Sc2RuPd (space group P4/mmm) | PET-MAD-S 1.6 (machine-learned potential) | lowest zone-centre optic mode frequency (negative when imaginary): 123.7 cm⁻¹
Mg$_2$CdSe$_2$Te (space group No. 36) | DFT (PBEsol) | lowest zone-centre optic mode frequency (negative when imaginary): 37.47 cm⁻¹
Zr$_3$PdZn$_2$ (space group No. 123) | PET-OMat-S (machine-learned potential) | lowest zone-centre optic mode frequency (negative when imaginary): 78.07 cm⁻¹
CaAu$_2$Al (space group No. 166) | DFT (PBEsol) | lowest zone-centre optic mode frequency (negative when imaginary): 83.17 cm⁻¹
LaZrSi (space group No. 129) | DFT (PBEsol) | lowest zone-centre optic mode frequency (negative when imaginary): 72.96 cm⁻¹
ZrIr$_6$Al$_5$ (space group No. 65) | MACE-MPA-0 (machine-learned potential) | lowest zone-centre optic mode frequency (negative when imaginary): 74.13 cm⁻¹
CuIn$_2$PSe$_2$ (space group No. 119) | SevenNet-0 (machine-learned potential) | lowest zone-centre optic mode frequency (negative when imaginary): 48.63 cm⁻¹
Ge2Te2S (space group Cmc21) | MACE-MPA-0 (machine-learned potential) | lowest zone-centre optic mode frequency (negative when imaginary): 27.92 cm⁻¹